Calculated properties

## Cu2Al2TeSe3 (C2)
DD-r2SCANH with spin-orbit coupling results
offset of the lowest direct gap above the band gap computed with DD-r²SCANH: 0.00 eV

## orthorhombic Mg$_2$CdZn$_2$Se$_5$ (Imm2)
DD-r2SCANH with spin-orbit coupling results
offset of the lowest direct gap above the band gap computed with DD-r²SCANH: 0.00 eV

## trigonal GeSiO$_4$ (P3$_1$21)
DD-r2SCANH with spin-orbit coupling results
offset of the lowest direct gap above the band gap computed with DD-r²SCANH: 0.12 eV

## tetragonal CdIn$_2$GeN$_4$ (I$\bar{4}$2m)
DD-r2SCANH with spin-orbit coupling results
offset of the lowest direct gap above the band gap computed with DD-r²SCANH: 0.00 eV

## monoclinic Tl$_2$TeS$_4$ (P2$_1$/c)
DD-r2SCANH with spin-orbit coupling results
offset of the lowest direct gap above the band gap computed with DD-r²SCANH: 0.00 eV

## orthorhombic CsNaTiO$_3$ (Cmcm)
DD-r2SCANH with spin-orbit coupling results
offset of the lowest direct gap above the band gap computed with DD-r²SCANH: 0.06 eV

## BaCuSiTe3 (Pc)
DD-r2SCANH with spin-orbit coupling results
offset of the lowest direct gap above the band gap computed with DD-r²SCANH: 0.11 eV

## rhombohedral HgCd$_4$S$_5$ (R3m)
DD-r2SCANH with spin-orbit coupling results
offset of the lowest direct gap above the band gap computed with DD-r²SCANH: 0.00 eV

## Cu2MgSiSe2S2 (C2)
DD-r2SCANH with spin-orbit coupling results
offset of the lowest direct gap above the band gap computed with DD-r²SCANH: 0.00 eV

## La2ZnO4 (Pnma)
DD-r2SCANH with spin-orbit coupling results
offset of the lowest direct gap above the band gap computed with DD-r²SCANH: 0.04 eV

## monoclinic YIn$_3$S$_6$ (P2$_1$/m)
DD-r2SCANH with spin-orbit coupling results
offset of the lowest direct gap above the band gap computed with DD-r²SCANH: 0.19 eV

## AgZn2GaS4 (I-4)
DD-r2SCANH with spin-orbit coupling results
offset of the lowest direct gap above the band gap computed with DD-r²SCANH: 0.00 eV